crystal & system & theory & remark & quadrupole coupling constant C_Q of ¹¹⁵In [MHz] & η$_{Q}$ \\
\hline
a-InGaZnO$_{4}$ model prepared by cooling at 270 K/ps & In atom (with a share of the trapped electrons; neighbours O at 2.05, 2.21, 2.23, 2.26 and 2.39 Å; nearest metal In at 2.83 Å; 3.67 Å from the defect) at interstitial H (charge -1; as a hydroxyl; nearest metals Ga at 2.5 Å, In at 2.7 Å, Zn at 3.0 Å, In at 3.4 Å and In at 3.5 Å) & LAK on r2SCAN geometries & such values missed their lab check, which had only other elements; a learned potential made the glass; it may ionize in a larger cell; metals trap two of the electrons, and in HSE06 such forms are almost never as stable as charge +1 & -244 & 0.24 \\